Calculations on loss of one H from SiHOC(CF$_3$)(CHC(CF$_3$)(O))* to form SiOC(CF$_3$)(CHC(CF$_3$)(O))* and H* on iridium (111) with harmonic transition-state theory on RPBE//rev-vdW-DF2 yield a log10(k$_1$/s⁻¹), forward step, T = 200 °C of 10.7, a log10(k$_1$/s⁻¹), forward step, T = 300 °C of 11.2, a log10(k$_1$/s⁻¹), forward step, T = 400 °C of 11.6 and a log10 of the reverse rate coefficient in s⁻¹ per surface site at 300 °C, for unit coverages of the reacting species of 9.5.
With r2SCAN+rVV10, we obtain for a free-standing (101) slab of polar orthorhombic (Pca21) ZrO$_2$ with 7 cation layers (polar axis along c, clean surfaces) (remark: not checked against measurements; it may have no barrier to the lower form; only metastable; the k-mesh can miss a band edge) an ionisation potential at the positive polar surface of 5.13 eV, an ionization potential (IP) of the negative polar face of 6.55 eV, an electron affinity of the positive polar surface of 2.32 eV, a P− surface electron affinity of 3.74 eV and a calculated E$_{gap}$ (counting any surface states) of 2.81 eV.
With DD-r2SCAN + one-dimensional multiphonon theory with HSE06 coupling, we obtain for In on Si's site next to a vacancy of Si in diamond cubic Si (Fd-3m) (net spin 0 μB at charge +1 and 1 μB at charge 0) (remark: it has rearranged away from the named sites; from an extrapolated curve; other routes probably dominate; such values missed their lab check badly, and real capture can be far faster) a hole capture cross-section σ$_p$ at room temperature via direct multiphonon emission, defect charge q = 0 before capture of 3.2e-20 cm².
Calculations on oxygen vacancy near the a-ZrO$_2$/a-Al$_2$O$_3$ interface (4.2 Å into the amorphous ZrO$_2$ from interface 1, site bonded to 3 Zr, E$_F$ at the VBM of amorphous ZrO$_2$, vs. O$_2$ molecules) with HISS (remark: one site in one model; not checked against measurements) yield a defect formation energy in charge state +1 of 1.60 eV, a defect formation energy in charge state 0 of 6.56 eV, a defect formation energy in charge state -1 of 11.92 eV and a defect formation energy in charge state -2 of 17.46 eV.
With ωB97M-V//ωB97X-D3(BJ), we obtain for gaseous TaOF2 (name: difluorooxotantalum) a Ta 5d character of the vertically ionized orbital of 58 %, a Ta 6s character of the vertically ionized orbital of 37 % and a root-mean-square (RMS) radius of the orbital from which the electron is removed in vertical ionization of 1.5 Å.
Calculations on the splitting of the Si–Br bond in SiH$_2$(SiH$_3$)–Br (a cluster mimicking Si after halogen-based etching) by molecular water under aqueous conditions (3 additional explicit water molecules, pure water, associative mechanism) with r2SCAN-D4/SMD//B3LYP-D4 (remark: this method missed its lab check; the change with temperature is unreliable; rough, as its top isn't a saddle) yield a lg(k/s⁻¹) per bond from Eyring theory in pure H2O at 80 °C of 8.2 and a lg(k/s⁻¹) per bond from Eyring theory in pure H2O at 160 °C of 7.8.
With r2SCAN, we obtain for Al-doped InGaZnO$_4$ (R3m, 4% of Zn sites, 4.9×10²⁰ cm⁻³) (Ga and Zn on separate crystal planes, periodically arranged neutral dopants, cell fixed to the undoped r2SCAN one, spin-orbit interaction omitted) (remark: not checked against measurements) a ΔE$_{VBM}$ (doped minus undoped, host cores aligned) of -0.027 eV, an unfolded spectral weight of the valence band maximum of 88 %, a fraction of the valence band edge state on aluminum of 0.0 %, an E$_C$(doped) − E$_C$(undoped) with the host cores aligned of -0.019 eV, a CBM spectral weight of 100 % and an Al character of the CBM of 0.2 %.
Calculations on a Ga atom (bonded to 4 O; 2.31 Å from the defect) at an O vacancy holding two H (charge +2; as one H on metal and a hydroxyl; the missing O was bonded to 2 Ga and 1 Zn; nearest metals Ga at 1.4 Å, Zn at 1.9 Å, Ga at 2.3 Å, Zn at 3.6 Å and Zn at 3.6 Å) in amorphous gallium-zinc oxide (1:5 Ga:Zn) with LAK on r2SCAN geometries (remark: such values missed their lab check; a learned potential made the glass; includes a lasting rearrangement of the glass) yield a ⁷¹Ga quadrupolar coupling constant C_Q of 25.6 MHz.
Calculations on Al(CH$_3$) adsorbed on Mo(321) (cell cross-section 1.11 nm^2) with rev-vdW-DF2 yield a work function of the adsorbate-covered surface at 0.9 per nm² of 4.20 eV, a mean Bader partial charge summed over each adsorbate, at 0.9 adsorbates per square nanometer of 0.36 e, a work function of the adsorbate-covered surface at 3.6 per nm² of 4.12 eV, a mean Bader partial charge summed over each adsorbate, at 3.6 adsorbates per square nanometer of 0.31 e, a work function of the adsorbate-covered surface at 4.5 per nm² of 4.24 eV and a mean Bader partial charge summed over each adsorbate, at 4.5 adsorbates per square nanometer of 0.28 e.
With r2SCAN + one-dimensional multiphonon theory with HSE06 coupling, we obtain for Cr on Ga's site in beta-Ga2O3 (C2/m) (on the Ga site with 4 O neighbours at a mean 1.84 Å, net spin 1 μB at charge +2 and 2 μB at charge +1, in a metastable form at charge +1) (remark: from an extrapolated curve; other routes probably dominate; such values missed their lab check badly, and real capture can be far faster) an electron capture cross section by direct multiphonon emission at room temperature for the defect in charge state +2 of 5.7e-21 cm².
With HSE06, we obtain for V_O–H complex near the a-HfO$_2$/a-SiO$_2$ interface (within non-crystalline HfO$_2$, 0.3 Å from interface no. 1) (remark: one site in one model; this method missed its lab check) a one third of the trace of the 177Hf hyperfine tensor A, atom with the most spin, charge state 0 of 161.6 MHz.
With transition-state theory on ωB97M-V//r2SCAN+rVV10, we obtain for trimethylaluminium adsorbed on a full inhibitor layer of (dimethylamino)trimethylsilane (bound by SiMe3(NMe2) + H* → SiC3H9* + C2H7N; 2.7 per nm²), less one molecule per cell, on OH-terminated amorphous Al$_2$O$_3$ (7.2 OH nm⁻²) (simulation cell cross-section 1.11 nm²) (remark: not checked against measurements; one patch of a glass that a learned potential made; the slab has a lower form; with estimated vibrations) an Arrhenius E$_a$ for molecular desorption at 250 °C of 1.79 eV, a log10(k$_{des}$/s⁻¹) for molecular desorption at 150 °C of -2.3, a log10(k$_{des}$/s⁻¹) for molecular desorption at 250 °C of 1.7 and a log10(k$_{des}$/s⁻¹) for molecular desorption at 350 °C of 4.5.
Calculations on Ti(C2H4)Cl3 adsorbed on Al-terminated Al3Ti(110) with optB88-vdW//rev-vdW-DF2 (remark: the same calculation in rev-vdW-DF2 missed its lab check) yield a formation energy ΔE$_f$ with respect to solid titanium and gaseous CH$_4$, HCl and H$_2$ of -4.22 eV.
Calculations on wurtzite-structure Zn$_{0.67}$Mg$_{0.33}$O with 8.33% of its cation sites occupied by Be (relaxed lattice parameters and positions (zero stress), one Zn$_{28}$Mg$_{16}$Be$_4$O$_{48}$ SQS, no configurational averaging) with r2SCAN+rVV10 yield a mean Z* of O normal to the c axis of -1.96 e and an average Born effective charge of O along the c axis of -2.02 e.
Calculations on a surface Al atom (bonded to 6 Ru and 3 Al, and to Ta of the adsorbate; 0.1 Å below the adsorbate-free surface's top heavy atom) beside reacted Ta(NMe2)5 (split into C8H24N4Ta (on Al and Ru), C2H5N (on Al and Ru) and H (on Ru)) on pristine RuAl (110) facet (surface coverage 1.00 nm⁻²) with r2SCAN ΔSCF on r2SCAN+rVV10 geometries (remark: its lab check passed, but had no case like this; its calibration, in a metal, may not carry over; other products may be lower) yield an Al 2p3/2 core-electron binding energy (CEBE) from E$_F$ on a scale anchored to one measured line of 71.71 eV.
With transition-state theory with Eckart tunneling on CCSD(T)//ωB97X-D3(BJ), we obtain for the reaction of InCl$_3$ with HCOOH to form In(HCOO)Cl$_2$ and HCl in the gas phase (remark: the same calculation in ωB97M-V missed its lab check on rates; overstated, as the saddle lies below the reactants; its basis overbinds saddles with such heavy atoms, so the barrier is probably too low) a log10 k$_{HPL}$ at 100 °C (k in cm³/molecule/s) of -12.6, a log10 k$_{HPL}$ at 200 °C (k in cm³/molecule/s) of -12.9, a log10 k$_{HPL}$ at 300 °C (k in cm³/molecule/s) of -13.1 and a log10 k$_{HPL}$ at 400 °C (k in cm³/molecule/s) of -13.1.